According to r2SCAN, Ga<sub>2</sub>Li<sub>2</sub>STe<sub>3</sub> (C2) has a m<sub>h</sub>* (harmonic average over directions) of 0.436 m0. At the PBEsol level, Br<sub>3</sub>InRb (Imm2) (remark: doubtful) shows a m<sub>h</sub>* (harmonic average over directions) of 1.486 m0. According to PBEsol, InAl3PSb3 (R3m) (remark: doubtful: the gap is so narrow that the bands may be inverted) has a m<sub>h</sub>* (harmonic average over directions) of 0.145 m0. According to r2SCAN, Br<sub>4</sub>Cs<sub>3</sub>Li (Pm-3m) (remark: doubtful) has a m<sub>h</sub>* (harmonic average over directions) of 1.448 m0. At the r²SCAN+D3(BJ)-ATM level, Fr2NaGaCl3F3 (Fmm2) shows a m<sub>h</sub>* (harmonic average over directions) of 1.262 m0 and a highest phonon frequency at q = 0 for the cell used in the calculation of 522.8 cm-1. At the r2SCAN level, Au2Sc2SeS3 (Cm) shows a m<sub>h</sub>* (harmonic average over directions) of 0.675 m0. At the r2SCAN level, AsGaN<sub>2</sub>Sb<sub>2</sub> (P3m1) (remark: doubtful) shows a m<sub>h</sub>* (harmonic average over directions) of 0.430 m0. According to r²SCAN+rVV10, In<sub>2</sub>N<sub>5</sub>Sc<sub>3</sub> (R-3m) has a m<sub>h</sub>* (harmonic average over directions) of 0.419 m0. At the r²SCAN+D3(BJ)-ATM level, Br<sub>3</sub>INb<sub>2</sub>O<sub>2</sub> (P1) (remark: doubtful) shows a m<sub>h</sub>* (harmonic average over directions) of 5.131 m0. At the r2SCAN level, AgCuFr<sub>2</sub>OS<sub>3</sub> (Cm) (remark: doubtful) shows a m<sub>h</sub>* (harmonic average over directions) of 2.320 m0. According to vdW-DF-cx, CdTe<sub>5</sub>Zn<sub>4</sub> (R3m) has a m<sub>h</sub>* (harmonic average over directions) of 0.220 m0. At the r2SCAN level, C<sub>2</sub>NaPtRb (P3m1) (remark: doubtful) shows a m<sub>h</sub>* (harmonic average over directions) of 0.462 m0. According to r2SCAN, Cd<sub>2</sub>SnTe<sub>6</sub>Zn<sub>3</sub> (P3m1) has a m<sub>h</sub>* (harmonic average over directions) of 0.570 m0. According to LDA, Ag<sub>2</sub>Cs<sub>2</sub>S<sub>4</sub>Ti (C222) has a m<sub>h</sub>* (harmonic average over directions) of 0.795 m0. According to mBJ, Cd<sub>2</sub>O<sub>6</sub>SbY (R3) has a m<sub>h</sub>* (harmonic average over directions) of 3.372 m0. According to r²SCAN+D3(BJ)-ATM, Cd2BeZnS2Se2 (Pm) has a m<sub>h</sub>* (harmonic average over directions) of 0.426 m0.